{"formula": "Se24Zr13", "sg": "R-3", "xc": "r²SCAN+rVV10", "ρ [g/cm3]": 5.52, "cohesive energy of the solid [eV/atom]": 5.43, "DOS at EF [per eV per atom]": 0.351}
{"formula": "BCuHg2Se4", "sg": "I-4", "case": "Cl interstitial (Cl_i)", "xc": "a hydrogen-like model (on r²SCAN's band mass)", "remark": "a hydrogen-like estimate", "donor level below the CBM [eV]": 0.00, "trap depth of the deepest defect level, relative to the nearest band edge [eV]": 0.00}